DFT results

CoGaGe (space group F-43m, #216)
functional: GGA-PBEsol
volume: 14.4 Å³/atom